When Cd2K2Se4Sr in No. 12 is calculated with r2SCAN+rVV10, the m*_h,∥c is 0.37 m_0, the hole effective mass along the b axis is 3.1 m_0 and the m_h* normal to the bc plane is 33 m_0.

We ran r2SCAN+U+rVV10 on C4H12N2O6V2 in No. 14 and found that its hole effective mass along the b axis is 11 m_0, its hole effective mass at 19° from [101] is 18 m_0 and its hole effective mass at 14° from [10−1] is 32 m_0.

When PbNpIrO6 in P-31c is calculated with r2SCAN meta-GGA, the hole effective mass m_h* in the (001) plane is 5.9 m_0 and the m*_h,∥c is 5.4 m_0.

We ran r2SCAN+rVV10 on AgBr5Np in No. 15 and found that its hole effective mass at 2° from the normal to the ab plane is 4.0 m_0, its hole effective mass along the b axis is 5.9 m_0 and its effective hole mass along a direction 2° from the a axis is 7.0 m_0.

We ran r2SCAN+U on F6MnRb2Sb in No. 139 and found that its hole effective mass m_h* in the (001) plane is 24 m_0 and its m*_h,∥c is 3.4 m_0.

We ran r2SCAN meta-GGA on La3NiGeS7 in P1 and found that its effective hole mass along a direction 3 degrees from the crystallographic b axis is 11 m_0.

We ran r2SCAN+rVV10 on GeHgSe4Sr in No. 40 and found that its hole effective mass along the b axis is 0.32 m_0, its m*_h,∥c is 0.91 m_0 and its hole effective mass along [100] is 2.4 m_0.

When BeCs2Te2 in No. 72 is calculated with r2SCAN+rVV10, the m*_h,∥c is 0.88 m_0, the hole effective mass along [100] is 1.5 m_0 and the hole effective mass along the b axis is 2.4 m_0.